{"compound": "pristine W(110)", "system": "(dimethylamino)trimethylsilane adsorbed, surface cell area 1.13 nm²", "method": "r2SCAN+rVV10", "minimum N(molecule)–W(surface) distance [angstrom]": 2.41, "maximum fractional increase in the molecule's Si-N bond length upon adsorption [%]": 6, "total Bader charge of the adsorbed molecule [e]": -0.08}
{"compound": "single Al atom adsorbed on Co(0001)", "method": "r2SCAN+rVV10", "remark": "this method missed its lab check on barriers", "E_d (hopping, easiest direction) [eV]": 0.152}
{"compound": "hexagonal GaN", "system": "missing N atom next to a Ge-for-Ga substitution (V_N–Ge_Ga), charge 0, atom: Ge with 3 N at 1.98 Å, part of the defect", "method": "HSE06 ΔSCF on r2SCAN geometries", "remark": "such values missed their lab check", "Ge 2p core-level binding energy shift relative to substitutional Ge on the Ga site in charge state +1 [eV]": -2.03}
{"compound": "substitutional Cu at the Nb site 0.7 Å below the Si-terminated NbSi2(10-12) surface", "method": "BEEF-vdW on rescaled rev-vdW-DF2 geometries", "remark": "the same calculation in rev-vdW-DF2 missed its lab check on pure metals", "substitution energy of Cu for Nb relative to bulk Cu and bulk Nb [eV]": 1.52, "segregation energy E_seg with respect to the same type of site at a depth of 4.1 Å (negative if this site is favoured) [eV]": -1.83}